Simulation summary

GGA-PBE run on Sn2BiTaO6 in Fm-3m finished: mean electron effective mass = 0.31 m_e
r²SCAN run on rhombohedral octalithium plumbate (Li₈PbO₆) in R3̄ finished: mean electron effective mass = 0.71 m_e
r²SCAN run on monoclinic ordered AgIn₀.₅Ga₀.₅O₂ in C2/m finished: mean electron effective mass = 0.32 m_e
GGA-PBEsol run on orthorhombic WTiO₅ in Pmc2₁ finished: mean electron effective mass = 1.00 m_e
GGA-PBE run on hexagonal SrKCO₃F in P6̄m2, -0.75% [0001] uniaxial strain finished: mean electron effective mass = 0.62 m_e
GGA-PBE run on YScInN3 in P-3m1, +3% biaxial strain in the (0001) plane finished: mean electron effective mass = 0.33 m_e
revPBE+D3(BJ) run on Ga2Al3As5 in I-4m2, +0.8% biaxial strain in the (001) plane finished: mean electron effective mass = 0.12 m_e
vdW-DF-cx run on monoclinic ordered Mg₀.₃₇₅Cd₀.₃₇₅Zn₀.₂₅S in C2/m, pressure: 3 GPa (remark: doubtful) finished: mean electron effective mass = 0.26 m_e
LDA run on orthorhombic TaAu₃S₂Te₂ in Cmm2, -2.4% (010) biaxial strain finished: mean electron effective mass = 0.25 m_e
PW91 run on rhombohedral ZrSi₄C₅ in R3m finished: mean electron effective mass = 0.74 m_e
GGA-PBE run on trigonal SnCSi₂O₈ in P3, keeping the GeCSi₂O₈ lattice finished: mean electron effective mass = 0.76 m_e
GGA-PBE run on monoclinic ZrO2 in P21/c, -1% biaxial strain in the (001) plane finished: mean electron effective mass = 1.39 m_e
AM05 run on rhombohedral Sc₃GaCdZnO₈ in R3m finished: mean electron effective mass = 0.32 m_e
LDA run on GeSiN2O in Cm, -0.5% uniaxial strain along [100] finished: mean electron effective mass = 0.59 m_e
GGA-PBEsol run on BaSrTi2O6 in Fm-3m finished: mean electron effective mass = 0.55 m_e
AM05 run on cubic cesium strontium iodide (CsSrI₃) in Pm3̄m finished: mean electron effective mass = 0.30 m_e
r²SCAN run on 10H-silicon carbide in P3m1, +1% [11̄00] uniaxial strain finished: mean electron effective mass = 0.47 m_e; vs expt.: unstrained SiC (phase not stated): electron mass = 0.6 m_e
GGA-PBE run on tetragonal Ca₄SbBiO in I4mm finished: mean electron effective mass = 0.23 m_e
vdW-DF-cx run on monoclinic aluminium selenide (Al₂Se₃) in Cc finished: mean electron effective mass = 0.20 m_e
LDA (VWN) run on trigonal AlBaSiH in P3m1, +1% biaxial (0001) strain at constant perpendicular cell length finished: mean electron effective mass = 0.32 m_e
r²SCAN run on SnGe2Si3N8 in Pm, at 5 GPa finished: mean electron effective mass = 0.38 m_e
r²SCAN+rVV10 run on tetragonal LaOBiS₂, +1.5% [110] uniaxial strain finished: mean electron effective mass = 0.24 m_e
LAK run on rhombohedral ordered Si₀.₅Ge₀.₅ in R3̄m, +1.5% (0001) biaxial strain finished: mean electron effective mass = 0.11 m_e
LDA run on ScPtSb in F-43m, on the lattice of ScNiSb finished: mean electron effective mass = 1.14 m_e
mBJ run on orthorhombic Zr₂HfSiO₈ in Pmmm finished: mean electron effective mass = 0.73 m_e
GGA-PBEsol run on MoSeTe, two-dimensional (2D) nanosheet, under an in-plane biaxial strain of +2.4% finished: mean electron effective mass = 0.52 m_e
GGA-PBEsol run on orthorhombic ordered Cd₀.₈Hg₀.₂Te in Imm2, under uniaxial strain of +1.5% in the [100] direction, other dimensions fixed (remark: doubtful: the gap is so narrow that the bands may be inverted) finished: mean electron effective mass = 0.03 m_e
PBE+D3 run on tetragonal ordered Cd₀.₂Zn₀.₈Se in I4̄m2 finished: mean electron effective mass = 0.08 m_e
rev-vdW-DF2 run on orthorhombic GaB₃N₃P in Pmm2 (remark: doubtful) finished: mean electron effective mass = 0.63 m_e
GGA-PBE run on trigonal Zn₅HgS₆ in P3m1 finished: mean electron effective mass = 0.14 m_e
PBE+D3 run on 3R-gallium(II) selenide, +2% biaxial (0001) strain at constant perpendicular cell length finished: mean electron effective mass = 0.09 m_e; vs expt.: unstrained GaSe (phase not stated): electron mass = 1.6 m_e (along c)
r²SCAN run on MgCdGeSiO6 in R3, +3% biaxial strain in the (0001) plane finished: mean electron effective mass = 0.30 m_e